At the DFT (PBEsol) level, magnesium selenate (MgSeO4) (Cmcm) (lattice parameters set to MgSO4 values) shows a direction-averaged hole mass mh (harmonic mean) of 1.675 m₀.
At the DFT (PBEsol) level, Sc2GaAlO6 (R3) shows a direction-averaged hole mass mh (harmonic mean) of 1.906 m₀.
At the DFT (PBE) level, Ba2ZrTiO6 (P4/mmm) (-1.5% equibiaxial strain in (110)) (remark: doubtful) shows a direction-averaged hole mass mh (harmonic mean) of 1.284 m₀.
At the DFT (PBEsol) level, LaScAl2O6 (R32) shows a direction-averaged hole mass mh (harmonic mean) of 0.982 m₀.
At the PBE+D3(BJ) level, La3AgSiS7 (P63) shows a direction-averaged hole mass mh (harmonic mean) of 1.183 m₀.
According to r2SCAN+D3(BJ), MgHfSi2O7 (C2) has a direction-averaged hole mass mh (harmonic mean) of 2.494 m₀.
According to r2SCAN meta-GGA, SnGeSi14 (P-4m2) has a direction-averaged hole mass mh (harmonic mean) of 0.213 m₀.
At the DFT (PBE) level, CsSnClI2 (Pmmm) (-1.5% strain along the [010] axis, no transverse cell relaxation) shows a direction-averaged hole mass mh (harmonic mean) of 0.368 m₀.
At the DFT (PBEsol) level, Ga2AlAs3 (Imm2) shows a direction-averaged hole mass mh (harmonic mean) of 0.129 m₀.
At the WC level, InGaAl2N4 (P3m1) shows a direction-averaged hole mass mh (harmonic mean) of 0.609 m₀.
According to PBE+SOC, AlB5P6 (Cm) (remark: doubtful: the gap is so narrow that the bands may be inverted) has a direction-averaged hole mass mh (harmonic mean) of 0.395 m₀.
According to DFT (PBEsol), tungstia (WO3) (P4/nmm) (-2% equibiaxial strain in (001)) (remark: doubtful) has a direction-averaged hole mass mh (harmonic mean) of 1.580 m₀ and an elastic strain energy of 16.56 meV per atom.
According to DFT (PBEsol), a nanosheet of W2MoS4Se2 (+2% equibiaxial in-plane strain) has a direction-averaged hole mass mh (harmonic mean) of 2.367 m₀, an elastic strain energy of 11.48 meV per atom and an average in-plane stress σ2D (+ tensile, − compressive) of 3.133 N/m.
At the PBE+D3 level, AlInGa2S6 (R3) (-1.5% uniaxial strain along [11-20]) (remark: doubtful) shows a direction-averaged hole mass mh (harmonic mean) of 0.634 m₀.
At the DFT (PBE) level, Mg2Cd3HgTe6 (Cm) (+1% biaxial strain in the (100) plane) shows a direction-averaged hole mass mh (harmonic mean) of 0.212 m₀, an elastic strain energy of 0.745 meV per atom and a half-trace of the in-plane stress tensor (compression negative) of 0.358 GPa.
At the DFT (PBE) level, W4SeS7 (Cm) (-0.8% equibiaxial strain in (100)) shows a direction-averaged hole mass mh (harmonic mean) of 0.679 m₀.